Task: estimate the RPBE//rev-vdW-DF2 result for CH3CHCH2* → CH3CHCH* + H* on Cu(111) (remark: the reactant is unbound in this method, so this means little).
Answer: activation barrier from the adsorbed reactant 1.40 eV

Task: estimate the rev-vdW-DF2 result for the reaction SiH2N(CH3)2* → N(CH3)2* + SiH2* on Co/Si-terminated CoSi(100) (remark: this method missed its lab check; further bonds break past the saddle).
Answer: activation barrier from the adsorbed reactant 1.30 eV

Task: estimate the RPBE//rev-vdW-DF2 result for the reaction SiH2F* → SiHF* + H* on W(110).
Answer: activation barrier from the adsorbed reactant 0.03 eV

Task: estimate the optB88-vdW//rev-vdW-DF2 result for the dissociation of adsorbed CO2 into adsorbed CO and O on Mo/N-terminated β-Mo2N(001) (remark: the same calculation in rev-vdW-DF2 missed its lab check; the barrier may be too low, as DFT didn't follow the whole path).
Answer: activation barrier from the adsorbed reactant 0.54 eV and energy of the transition state relative to the gas-phase reactant -1.39 eV

Task: estimate the r2SCAN+rVV10//rev-vdW-DF2 result for SiCl4* → SiCl3* + Cl* on Rh(211) (remark: the same calculation in rev-vdW-DF2 missed its lab check; the saddle is mainly another motion than the bond's breaking; the slab's lower magnetic state isn't used; further bonds break past the saddle).
Answer: activation barrier from the adsorbed reactant 0.09 eV and energy of the transition state relative to the gas-phase reactant -1.00 eV

Task: estimate the r2SCAN+rVV10//rev-vdW-DF2 result for the reaction COH* → OH* + C* on Mo(110) (remark: the same calculation in rev-vdW-DF2 missed its lab check).
Answer: activation barrier from the adsorbed reactant 0.76 eV

Q: What does optB88-vdW//rev-vdW-DF2 give for the surface step RuO(OH)(ads) → RuO2(ads) + H(ads) on CsCl-structured RuSi(110) with mixed Ru/Si termination (remark: the same calculation in rev-vdW-DF2 missed its lab check)?
A: The activation barrier from the adsorbed reactant is 1.11 eV.

Task: estimate the optB88-vdW//rev-vdW-DF2 result for decomposition of adsorbed CHCC to adsorbed CH and adsorbed C2 on Co/Si-terminated CoSi2(110) (remark: the same calculation in rev-vdW-DF2 missed its lab check).
Answer: activation barrier from the adsorbed reactant 1.60 eV

Task: estimate the rev-vdW-DF2 result for the loss of one H atom from adsorbed CH2 to the Al/Co-terminated CoAl(110) surface, leaving CH* and H* (remark: this method missed its lab check).
Answer: activation barrier from the adsorbed reactant 0.05 eV

Task: estimate the optB88-vdW//rev-vdW-DF2 result for the surface reaction cyclo[C(CC)CHCHC(CH)CHCH](ads) → cyclo[C(C)CHCHC(CC)CHCH](ads) + H(ads) on Ru(0001) (remark: the same calculation in rev-vdW-DF2 missed its lab check).
Answer: activation barrier from the adsorbed reactant 0.60 eV

Q: What does RPBE//rev-vdW-DF2 give for the reaction Pt(CH3)2(cod)* → Pt(CH3)2* + cod* on Si-terminated PtSi(011) (axes b < a < c) (cod: 1,5-cyclooctadiene) (remark: it probably has a faster way to split; DFT didn't follow the whole path; the saddle is mainly another motion than the bond's breaking)?
A: The activation barrier from the adsorbed reactant is 0.67 eV and the energy of the transition state relative to the gas-phase reactant is 0.44 eV.

Task: estimate the r2SCAN+rVV10//rev-vdW-DF2 result for the loss of one O atom from adsorbed CO2 to the Al/Rh-terminated RhAl(110) surface, leaving CO* and O* (remark: the same calculation in rev-vdW-DF2 missed its lab check).
Answer: activation barrier from the adsorbed reactant 0.39 eV and energy of the transition state relative to the gas-phase reactant -0.15 eV

Q: What does optB88-vdW//rev-vdW-DF2 give for CH3C(CH)CH3* → CH3C(C)CH3* + H* on Ir(111) (remark: the same calculation in rev-vdW-DF2 missed its lab check)?
A: The activation barrier from the adsorbed reactant is 0.10 eV.

Q: What does RPBE//rev-vdW-DF2 give for the surface step cyclo[CH2CH2CH2CH2CH2CH2CH2CH2]* → cyclo[CH2CH2CH2CH2CH2CH2CH2CH]* + H* on the Al-terminated θ-CuAl2(001) surface (remark: the reactant is unbound in this method, so this means little)?
A: The activation barrier from the adsorbed reactant is 1.68 eV.

Q: What does r2SCAN+rVV10//rev-vdW-DF2 give for the reaction Ta((CH3)3CN)(N(CH3)2)2(NH3)* → Ta((CH3)3CN)(HN(CH3)2)(N(CH3)2)(NH2)* on N-terminated ε-TaN(10-11) (remark: the same calculation in rev-vdW-DF2 missed its lab check)?
A: The activation barrier from the adsorbed reactant is 0.80 eV.

Q: What does rev-vdW-DF2 give for (CH3)3CNH(ads) → (CH3)3CN(ads) + H(ads) on Si-terminated Mo3Si(110) (remark: this method missed its lab check)?
A: The activation barrier from the adsorbed reactant is 1.19 eV.

Q: What does optB88-vdW//rev-vdW-DF2 give for AlH3F(ads) → AlH3(ads) + F(ads) on Al-terminated RuAl(100) (remark: the same calculation in rev-vdW-DF2 missed its lab check)?
A: The activation barrier from the adsorbed reactant is 0.82 eV.

Task: estimate the r2SCAN+rVV10//rev-vdW-DF2 result for SiHBr3(ads) → SiBr3(ads) + H(ads) on Si-terminated TaSi2(10-12) (remark: the same calculation in rev-vdW-DF2 missed its lab check; the saddle is mainly another motion than the bond's breaking).
Answer: activation barrier from the adsorbed reactant 0.06 eV and energy of the transition state relative to the gas-phase reactant -0.45 eV

Task: estimate the rev-vdW-DF2 result for the reaction dmap* → CH3N(CH3)CH2C(CH3)O* + H* on Ni/Si-terminated NiSi(010) (axes b < a < c) (dmap: 1-dimethylamino-2-propoxide) (remark: this method missed its lab check; the barrier may be too low, as DFT didn't follow the whole path).
Answer: activation barrier from the adsorbed reactant 1.04 eV

Task: estimate the optB88-vdW//rev-vdW-DF2 result for the reaction CH2NH* → CH2* + NH* on Mo/Si-terminated tetragonal MoSi2(110) (remark: the same calculation in rev-vdW-DF2 missed its lab check).
Answer: activation barrier from the adsorbed reactant 1.34 eV and energy of the transition state relative to the gas-phase reactant -0.74 eV

Q: What does rev-vdW-DF2 give for the reaction Ti(N(CH3)2)2(C2H5)Cl* → Ti(N(CH3)2)2Cl* + C2H5* on Al-terminated γ-TiAl(110) (remark: this method missed its lab check)?
A: The activation barrier from the adsorbed reactant is 0.62 eV.

Q: What does optB88-vdW//rev-vdW-DF2 give for transfer of one Cl atom from adsorbed cyclo[C(CH2CH3)(SiCl3)CHCHCHCH] to the surface, giving cyclo[C(CH2CH3)(SiCl2)CHCHCHCH]*, on the silicon-terminated (111) facet of NiSi2 (remark: the same calculation in rev-vdW-DF2 missed its lab check)?
A: The activation barrier from the adsorbed reactant is 1.28 eV and the energy of the transition state relative to the gas-phase reactant is 0.22 eV.

Task: estimate the rev-vdW-DF2 result for the reaction Sc(cyclo[CCHCHCHCH])* → Sc* + cyclo[CCHCHCHCH]* on Al/Sc-terminated Al3Sc(111) precovered with 10.3 N per nm² (lateral cell area: 1.16 nm²) (remark: this method missed its lab check on clean surfaces' barriers; the surface itself rearranges; the layer rearranges into a higher form than its reference, and a lower one may exist; the barrier may be far too high, as the path may not begin at the reactant's lowest pose; the saddle has no imaginary mode on a rigid slab; may include a further rebuilding of the surface).
Answer: activation barrier from the adsorbed reactant 1.25 eV

Q: What does r2SCAN+rVV10//rev-vdW-DF2 give for bond cleavage in SiHOCH3* to yield CH3O* and SiH* on the Si-terminated HfSi(210) slab (bulk cell with b < c < a) (remark: the same calculation in rev-vdW-DF2 missed its lab check)?
A: The activation barrier from the adsorbed reactant is 0.46 eV.

Q: What does r2SCAN+rVV10//rev-vdW-DF2 give for the reaction Ti(N(CH3)2)2* → Ti(N(CH3)2)* + N(CH3)2* on Si/Ti-terminated C54-TiSi2(131) (axes a < b < c) (remark: the same calculation in rev-vdW-DF2 missed its lab check)?
A: The activation barrier from the adsorbed reactant is 1.93 eV.

Task: estimate the RPBE//rev-vdW-DF2 result for CNH2(ads) → CNH(ads) + H(ads) on Al-terminated Al3Ti(110).
Answer: activation barrier from the adsorbed reactant 1.18 eV

Q: What does r2SCAN+rVV10//rev-vdW-DF2 give for SiCl2F2(ads) → SiCl2F(ads) + F(ads) on Si-terminated Mo5Si3(110) (remark: the same calculation in rev-vdW-DF2 missed its lab check)?
A: The activation barrier from the adsorbed reactant is 1.03 eV and the energy of the transition state relative to the gas-phase reactant is 0.66 eV.